ScZn2 (P6_3/mmc), r2SCAN-optimized geometry by PBEsol + Boltzmann transport with a constant mean free path (remark: not checked against measurements) -> orbital contribution to the transverse MR ratio (3-axis avg., B·λ = 100 T·nm) 4.4 %, orbital contribution to the transverse MR ratio (3-axis avg., B·λ = 1000 T·nm) 76 %, longitudinal orbital MR (three-axis average, field × mean free path = 100 T nm) 2.5 %, longitudinal orbital MR (three-axis average, field × mean free path = 1000 T nm) 34 %
amorphous InGaZnO4, Ga atom (bonded to 5 O; to 6 O without the defect; 2.45 Å from the defect) at an O vacancy holding one H (charge -1; as H on metal; the missing O was bonded to 1 In, 2 Ga and 1 Zn; nearest metals Zn at 1.8 Å, Ga at 2.2 Å, Ga at 2.4 Å, In at 2.5 Å and Ga at 2.9 Å) by LAK on r²SCAN geometries (remark: such values missed their lab check; a learned potential made the glass; it may ionize in a larger cell; metals trap two of the electrons, and in HSE06 such forms are almost never as stable as charge +1; includes a lasting rearrangement of the glass) -> quadrupole interaction constant C_Q of the ⁷¹Ga nucleus 28.0 MHz
Ru(0001) surface with a monolayer of hydrogen adsorbed at fcc hollow sites, N atom (in C3H2CoNO4; bonded to H, O and Co, and to Ru of the surface) of reacted Co(CO)3(NO) (turned into C3HCoNO4 (with H from the slab, on H and Ru)), surface coverage 0.99 nm⁻² by r²SCAN+rVV10 (remark: other products may be lower) -> nitrogen–hydrogen bond length 1.02 Å, nitrogen–oxygen bond length 1.41 Å, nitrogen–cobalt bond length 1.92 Å, N–Ru(surf) bond length 2.08 Å, height h above the top non-H atom of the adsorbate-free slab 2.0 Å
gaseous CO2 by ωB97X-D3(BJ) -> μ 0.00 D
H2SO4-promoted Si–N hydrolysis of the silicon nitride model cluster Si(OH)3-NH2 in water, 3 more waters included explicitly, 1 mol dm⁻³ etchant with its components already associated, proceeds associatively by LC-ωPBE-D3(BJ)/SMD//B3LYP-D4 (remark: this method missed its lab check; ωB97M-V's Si-N barriers are far below those from measured etch rates) -> Gibbs free energy barrier at 25 °C (largest rise from the reactants or any preceding minimum, including off-path minima) 34.0 kJ/mol, decadic logarithm of the Eyring–Polanyi rate per bond in s⁻¹ at 25 °C with the pre-formed etchant complex at 1 mol dm⁻³ 6.8
Pd2Si (palladium silicide) (P-62m), (20-21) surface, outer planes as cut: Pd/Si/Pd/Pd2Si at depths of 0.0/0.1/0.4/0.5 Å by r²SCAN+rVV10//rev-vdW-DF2 (remark: not checked against measurements) -> γ_surf (at mid-range chemical potentials) 1.80 J/m²
Si(100)-(2×1), with one H on each dimer atom, adsorbed product of the step Si-H* + GaMe3 → Si-GaMe2* + CH4, coverage 0.85 per nm² by r²SCAN on r²SCAN+rVV10 geometries (remark: the product may have lower forms) -> adsorption-induced vacuum level shift ΔE_vac (relative to the surface without adsorbate) -0.25 eV
CaPt2 (P6_3/mmc), r2SCAN-optimized geometry by HSE06 -> (ρ₀λ)_a, constant mean free path 21.5 ×10⁻¹⁶ Ω m², resistivity–mean free path product for transport along c, constant-λ approximation 30.9 ×10⁻¹⁶ Ω m², product of bulk resistivity and electron mean free path ρ0λ (constant λ, conductivity averaged over directions) 24.0 ×10⁻¹⁶ Ω m²
interstitial H in a stack of orthorhombic Hf0.5Zr0.5O2 between W(001) electrodes, 8.1 Å from the electrode's outer plane at interface 1, in the orthorhombic Hf0.5Zr0.5O2, 7.5×10¹³ per cm² by LAK (remark: one site in one model; only one void was searched; not checked against measurements) -> formation energy with EF at the electrode Fermi level, relative to H2 molecules 0.80 eV
adsorbate-free Co(0001) surface, ordered monolayer of the thiol C11H24S (R-SH → RS* + ½ H2, R = undecyl), coverage 4.76 molecules nm⁻², 1 per surface cell by optB88-vdW on rev-vdW-DF2 geometries (remark: not checked against measurements; noisy by about 0.05 eV) -> Φ_bare 5.24 eV
N-doped amorphous In-Zn-O (one N_O, In:Zn = 1:3), n-type limit (EF at the CBM), ½N2 and ½O2 reservoirs, O site with pre-defect bonds Zn–O 1.95, 1.99, 2.04 Å and In–O 2.08 Å by r²SCAN (remark: a learned potential made the glass; not checked against measurements, and a related check on crystals missed; a single hole may be bound too weakly; one site in one model; may include the glass's own relaxation) -> energy required to form the defect in charge state 0 4.59 eV
Si3Ge (P-4m2) with P on 12.5% of the Ge sites (1.5×10²¹ cm⁻³), ordered alloy, periodic array of neutral dopants, at the undoped r2SCAN lattice, no spin-orbit coupling by LAK on r²SCAN geometries (remark: the same calculation in HSE06 missed its lab check) -> optical effective mass along the c axis (undoped host, rigid bands, same electron concentration) 0.508 m_0, Drude effective mass transverse to the c axis of the dopant-free host with the same number of electrons in rigid bands 0.457 m_0
quartz (silicon dioxide) (P3_221), Zr-for-Si substitution (Zr_{Si}), net magnetization 0 μB (q = 0), 1 μB (q = -1) by HISS (remark: the same atoms are lower as another defect; such barriers missed their lab check, and real ones can be far lower) -> height of the crossing point above the initial-state minimum in the configuration coordinate diagram, electron capture at q = 0 0.17 eV
interstitial Sb in a-SiN:H with 20 at.% H, +1 charge state, Fermi level at the middle of the gap, averaged over supercells using the most stable site in each by DD-PBE0 on r²SCAN geometries (remark: not checked against measurements; the glass is a bond-switching model; the guest binds to a flaw of the glass in some cells) -> solution energy relative to an isolated Sb atom -0.05 eV
monoclinic hafnia (P2_1/c), Cu-for-Hf substitution (Cu_{Hf}) by HSE06 -> shortest Cu–O separation, defect charge -1 1.92 Å, off-center distance of the Cu dopant, charge state -1 0.26 Å, shortest Cu–O separation, defect charge -2 1.89 Å, off-center distance of the Cu dopant, charge state -2 0.67 Å, shortest Cu–O separation, defect charge -3 1.93 Å, off-center distance of the Cu dopant, charge state -3 0.91 Å
Hi• bound to lattice nitrogen at the (11-20) 180° domain boundary of wurtzite AlN, a-plane (armchair) inversion domain boundary, q = +1, one defect in every 107 Å² of boundary, no bowing during motion by HSE06 on r²SCAN+rVV10 geometries (remark: not checked against measurements) -> clean-wall barrier for an equal wall area 2.017 eV
4H-silicon carbide, C self-interstitial (C_{i}), 4H structure, net charge -1, Cs-symmetric geometry by r²SCAN -> C–C bond length at the defect 1.430 Å, total spin moment m_spin 1 μB
w-aluminum nitride, Al-on-N antisite defect (Al_{N}), charge 0, spin 1, about C3v symmetry, nucleus: Al with 4 Al at 2.29 to 2.33 Å, part of the defect and with the most spin by HSE06 (remark: the isotropic part lacks core polarization) -> isotropic ²⁷Al HFCC -7.64 MHz, ²⁷Al anisotropic hyperfine constant b (A∥ = a + 2b) -31.1 MHz
dissociative attachment process e + SiF2Br2 → Br + SiF2Br⁻ in the gas phase by PBE0-D3(BJ)//ωB97X-D3(BJ) (remark: not checked against measurements) -> thermochemical reaction threshold ΔE(0 K) 1.36 eV
SiH2I2(ads) on the mixed Ni–Si termination of NiSi(010) (unit cell edges b < a < c) by RPBE//rev-vdW-DF2 (remark: the same calculation in rev-vdW-DF2 missed its lab check; some starts fell apart, so it may be short-lived) -> adsorption energy (negative values indicate binding) -0.23 eV, formation energy taking HI(g), SiH4(g) and H2(g) as reference states -1.45 eV
β-Si3N4 (P63/m), Al on Si's site next to interstitial O, charge 0, spin 1/2, about C1 symmetry, nucleus: Si with 4 N at 1.71 to 1.81 Å, 2.67 Å from the atom with the most spin by r²SCAN on HSE06 geometries (remark: the isotropic part lacks core polarization) -> A_iso(²⁹Si) -23.8 MHz, ²⁹Si anisotropic hyperfine parameter b (with A∥ = a + 2b) -2.63 MHz
gas-phase reaction Rh(MeCp)(CO)2 → Rh(CO)2 + MeCp by PBE0-D3(BJ) -> smallest Rh-C interatomic distance to the leaving ligand in the reactant 2.242 Å, longest Rh-C bond length to the leaving ligand in the reactant 2.286 Å, total bond order to the leaving ligand (Wiberg-Mayer analysis) 0.95, net charge on the dissociating ligand in the undissociated reactant from Bader analysis -0.17 e, vertical electronic dissociation energy (unrelaxed fragments) 407 kJ/mol
Ti2N (dititanium nitride) (P4_2/mnm), F bound to the N vacancy, nearest neighbors of F: 6 Ti by r²SCAN (remark: rough, from a coarse k-mesh) -> Ω_rel 2.6 Å³
gaseous Y(SH)3, name: tris(sulfanyl)yttrium by ωB97X-D3(BJ) -> Hirshfeld atomic charge of Y 0.76 e, Hirshfeld charge of each hydrosulphide ligand -0.25 e
amorphous organosilicate dielectric (SiCOH) averaging 0.33 methyl groups per silicon atom (simulated as Si30C10O55H30), one NO molecule, at the migration bottleneck of one glass model, centred 2.06 Å from the nearest atom before gas insertion, tightest contact 2.42 Å from guest N to host H by transition-state theory on r²SCAN+rVV10 (remark: not checked against measurements; the glass is a bond-switching model; the search can miss sites where the gas takes an electron or reacts; the gas only turns or shifts at the saddle; the top is approximate, as no saddle converged; uncertain by an order of magnitude or more; a real film may be far more permeable) -> common logarithm of that cell's permeation coefficient in mol/(m s Pa) for a dilute gas at 25 °C -18.7, common logarithm of that cell's permeation coefficient in mol/(m s Pa) for a dilute gas at 200 °C -17.4, common logarithm of that cell's permeation coefficient in mol/(m s Pa) for a dilute gas at 400 °C -16.6
bixbyite indium(III) oxide, F-for-O substitution (F_{O}), most favourable atomic arrangement for each defect charge by DD-r²SCAN (remark: not checked against measurements) -> ΔV_rel (q = +1, EF = EV) 1.9 Å³, relaxation volume in charge state +1 with the Fermi level at the conduction band minimum 7.6 Å³, minimum dE_f/dε over defect orientations for biaxial tensile strain in the (001) plane, q = +1, EF at the VBM -27 meV/%, max. slope of formation energy vs. (001) biaxial tensile strain across orientational variants of the defect, q = +1, EF = VBM -16 meV/%, strain derivative of the defect formation energy for uniaxial stress along [110] (tensile strain positive), charge state +1, EF at the VBM, minimum over defect orientations -18 meV/%, maximum strain derivative of the defect formation energy over orientations, uniaxial tension along [110], charge state +1, Fermi level at the VBM 2 meV/%
the reaction CHCHO* → CHCO* + H* on Rh(211) by optB88-vdW//rev-vdW-DF2 (remark: the same calculation in rev-vdW-DF2 missed its lab check) -> activation energy (Ea) relative to the adsorbed reactant state 0.97 eV
OSG (SiCOH) with two methyl groups per three Si atoms (modeled as Si27C18O45H54), reaction Si-CH3 + CH3OH → Si-OCH3 + CH4 of one molecule with one Si-CH3 bond, molecule-free starting structure, one bond selected as typical: 1.83 Å long, 3 O and 1 C on the Si to be attacked, 3 H and 1 Si on the outgoing C, whose other bonds lie at 109°, 111° and 112° to it by r²SCAN+rVV10 (remark: the glass is a bond-switching model) -> Bader charge on the attacked Si atom 3.16 e, atoms-in-molecules (AIM) net charge of the leaving carbon -0.78 e
gaseous MoHCp(CO)3 by ωB97X-D3(BJ) -> μ 3.69 D
zinc-blende GeSi, Ca-for-Si substitution (Ca_{Si}), modeled as ordered, uncharged defect, with off-centering of the calcium atom by HSE06 (partly with r²SCAN force constants) + T-matrix (remark: not checked against measurements; rough, as its electronic state depends on the k-points; the real, disordered material conducts heat much less well; rough, as it relaxed to another structure than r2SCAN's; that move may be an artifact of one k-point; rough, as its distortion may be an artifact of one k-point) -> resonance frequency for phonon scattering 1.7 THz
H3PO4-mediated Ga–As bond scission in the GaAs model cluster Ga(OH)2(H2O)-AsH2 in water, 1 M etchant, 3 more waters treated explicitly, bond from the metal to the incoming group forms first by ωB97M-V/C-PCM//B3LYP-D4 (remark: this method missed its lab check; in ωB97M-V/SMD it lies below a neighboring minimum, so is no barrier from that side; includes the metal's uptake of water; the metal may hold too few waters) -> free energy at 25 °C of the third activated complex (cleavage of the Ga-As bond) with the separated reactants taken as zero -8.5 kJ/mol
Mo(110) with one threefold-site O atom per two top-layer Mo atoms (2×1 periodicity), C atom (in C3H9Si; bonded to 3 H and Si; one of 3 alike) of reacted SiMe3Cl (split into C3H9Si (on O) and Cl (on Mo)), surface coverage 0.89 nm⁻² by RPBE ΔSCF on r²SCAN+rVV10 geometries (remark: not checked against measurements; other products may be lower) -> work-function-corrected C 1s BE shift (adsorbate-free surface Φ added) relative to C bonded to 3 H and Si in gas-phase TMSCl -1.09 eV